{"formula": "MoO3", "case": "ultrathin sheet, +0.75% biaxial strain in its plane", "xc": "HSE06@PBE", "calculated direct band gap [eV]": 4.294}